Calculated properties

Task: estimate the WC result for HfZr3O8 (P-4m2).
Answer: computed smallest direct gap 4.071 eV

Q: What does MACE-MPA-0 (machine-learned potential) give for Heusler GaMnCo2 (+1.5% uniaxial strain along [110])?
A: The volume is 11.9 Å³/atom.